Simulation summary

Formula, Space group, System, Method, Remark, Result
ruthenium monosilicide (RuSi), "Pm-3m, cubic", "dissolved Co, chemical potentials bounded by the elemental phases or spontaneous vacancy formation, competing compounds not considered", r2SCAN, this method missed its lab check; a structure wasn't relaxed in its final electronic state; this route is in doubt, "Q (V_Ru mechanism, equilibrium, Ru-rich, from the most stable site) 4.65 eV; equilibrium activation energy for diffusion by the Ru vacancy mechanism, relative to its most stable site (Si-rich limit) 4.38 eV"
RuTi, "Pm-3m, cubic", "dissolved Ga, chemical potentials bounded by the elemental phases or spontaneous vacancy formation, competing compounds not considered", RPBE on r2SCAN geometries, the same calculation in r2SCAN missed its lab check; this route is in doubt, "Q (V_Ru mechanism, equilibrium, Ru-rich, from the most stable site) 8.57 eV; equilibrium activation energy for diffusion by the Ti vacancy mechanism, relative to its most stable site (Ru-rich limit) 4.53 eV; equilibrium activation energy for diffusion by the Ru vacancy mechanism, relative to its most stable site (Ti-rich limit) 4.85 eV; Q (V_Ti mechanism, equilibrium, Ti-rich, from the most stable site) 6.73 eV"